formula  system  functional  remark  result
Cu substituting for Co at the coincidence interface of B20 CoSi(001) with Ti-terminated TiN(111)  one solute atom per 1.15 nm², with TiN strained 1.5% and -2.4% to fit a 6:15 surface-cell match at 0° rotation  RPBE  not checked against measurements; an idealized interface, with no sites tried inside the TiN; the interface was relaxed in a higher electronic state  E_seg at the most stable segregation site, relative to a substitutional site in bulk CoSi (negative if bound) -0.63 eV
S substituting for Co at the coincidence interface of B20 CoSi(001) with O-terminated α-quartz SiO2(0001)  one solute atom per 1.54 nm², matched at 8:7 surface cells, rotated by 0°, SiO2 strained by 2.9% and 1.8%  RPBE  not checked against measurements; an idealized interface, with no sites tried inside the SiO2; the partner has distorted; the host has moments that may be an artifact; the interface was relaxed in a higher electronic state; the solute relaxes over 1 Å off that site  E_seg at the most stable segregation site, relative to a substitutional site in bulk CoSi (negative if bound) -5.26 eV
Co substituting for Si at the coincidence interface of B20 CoSi(001) with Ta-terminated WC-type TaN(0001)  antisite occupying an Si site 1.3 Å from the interface plane, one per 1.54 nm², surface cells matched 8:21, rotated by 0°, TaN strained -0.5% and -1.5%  r2SCAN meta-GGA  not checked against measurements; an idealized interface, with no sites tried inside the TaN; the host has moments that may be an artifact; the interface was relaxed in a higher electronic state  energy of the segregated solute minus that of the solute on a substitutional site in bulk CoSi -0.92 eV
Cl substituting for Si at the coincidence interface of B20 CoSi(001) with Ti(0001)  one solute atom per 1.15 nm², matched at 6:15 surface cells, rotated by 0°, Ti strained by 3.4% and -0.5%  DFT (PBEsol)  not checked against measurements; an idealized interface, with no sites tried inside the Ti; the partner has distorted; a lower structure may exist; a lower, rearranged form isn't counted; the interface was relaxed in a higher electronic state; the solute relaxes over 1 Å off that site  E_seg at the most stable segregation site, relative to a substitutional site in bulk CoSi (negative if bound) -3.41 eV